DFT results

1. wet-etch step in which aqueous OH⁻ breaks the Zr-O bond of the ZrO2 cluster model Zr(OH)3-OZr(OH)3, 6 further explicit waters, etchant at 1 mol/L, hydrolysis: ωB97M-V/SMD//B3LYP-D4 (remark: this method missed its lab check; the change with temperature is unreliable; the metal has fewer neighbors than in many solids, so may react far more easily than its film; the metal may hold too few waters; ωB97M-V's barriers on metals are below measured ones; forms with a further bridge, which can be much lower, were left out) maximum Gibbs energy rise from the reactants or any minimum to a later transition state at 80 °C 47.6 kJ/mol, decadic logarithm of the Eyring–Polanyi rate per bond in s⁻¹ at 80 °C with etchant at 1 mol dm⁻³ 5.8
2. aqueous cleavage of the Si-As bond of SiH2(OH)-AsH2 (a cluster model of arsenic-doped silicon) by acid hydrolysis with H3O⁺, 3 further explicit waters, etchant at 1 mol/L, associative path: ωB97M-V/SMD//B3LYP-D4 (remark: this method missed its lab check; the change with temperature is unreliable; probably too high, as the hydronium must stay beside the bond) maximum Gibbs energy rise from the reactants or any minimum to a later transition state at 80 °C 98.7 kJ/mol, decadic logarithm of the Eyring–Polanyi rate per bond in s⁻¹ at 80 °C with etchant at 1 mol dm⁻³ -1.7, maximum Gibbs energy rise from the reactants or any minimum to a later transition state at 160 °C 114.2 kJ/mol, decadic logarithm of the Eyring–Polanyi rate per bond in s⁻¹ at 160 °C with etchant at 1 mol dm⁻³ -0.8